DFT results

a-Hf₀.₄₄Al₀.₂₉Si₀.₁₇Zr₀.₁O₁.₃₇₂N₀.₃₂₂ by r2SCAN+rVV10 (remark: a learned potential made the glass) → Cahill-Pohl minimum thermal conductivity at 300 K 1.0 W/m·K, high-temperature limit of the Cahill-Pohl minimum thermal conductivity 1.2 W/m·K, longitudinal acoustic velocity 5.39 km/s, shear wave speed 2.88 km/s
O0.5714In0.1429Ga0.1429Zn0.1429 glass, C_O defect, site-averaged by HSE06 (remark: this method failed its lab check; a learned potential made the glass) → transition level (+2/0) above Ev 2.69 eV, transition level (+2/0) below Ec 0.00 eV
a-Ag₇Ge₂₆Te₄₃Se₂₄ (at.%) by r2SCAN+rVV10 (remark: a learned potential made the glass) → constant-volume specific heat (harmonic approximation, 500 K) 0.246 kJ/(kg K), constant-volume specific heat (harmonic approximation, 600 K) 0.247 kJ/(kg K)
amorphous Si51Sr34Al15 oxide by r2SCAN with HSE06's shift (remark: a learned potential made the glass) → theoretical Tauc gap energy ET 6.234 eV, n at 633 nm 1.613
a-(Ta₂O₅)₀.₅₈₇(TeO₂)₀.₄₁₃ by r2SCAN+rVV10 (remark: a learned potential made the glass; this method failed its lab check; its conductivities tend to be low) → Allen-Feldman thermal conductivity at 300 K 0.596 W/m·K, thermal diffusivity D at T = 300 K 0.281 mm²/s
a-(Al₂O₃)₀.₂₄₆(BaO)₀.₄₃₅(La₂O₃)₀.₂₀₃(SiO₂)₀.₁₁₆ by r2SCAN+rVV10 (remark: a learned potential made the glass) → mean Born effective charge of aluminum 2.54 e, mean Born effective charge of barium 2.66 e, mean Born effective charge of lanthanum 3.87 e, mean Born effective charge of oxygen -2.15 e, mean Born effective charge of silicon 3.03 e
a-(TiO₂)₀.₆(Lu₂O₃)₀.₂₅(ZrO₂)₀.₁₅ by r2SCAN+rVV10 (remark: a learned potential made the glass; this method failed its lab check; its conductivities tend to be low) → Allen-Feldman thermal conductivity at 600 K 1.02 W/m·K
a-(Nb₂O₅)₀.₁₉(BaO)₀.₁₀₇(TeO₂)₀.₇₀₂ by r2SCAN+rVV10 (remark: a learned potential made the glass) → constant-volume specific heat (harmonic approximation, 100 K) 0.189 kJ/(kg K), constant-volume specific heat (harmonic approximation, 150 K) 0.265 kJ/(kg K), constant-volume specific heat (harmonic approximation, 200 K) 0.321 kJ/(kg K), constant-volume specific heat (harmonic approximation, 250 K) 0.363 kJ/(kg K), constant-volume specific heat (harmonic approximation, 300 K) 0.394 kJ/(kg K), constant-volume specific heat (harmonic approximation, 400 K) 0.434 kJ/(kg K)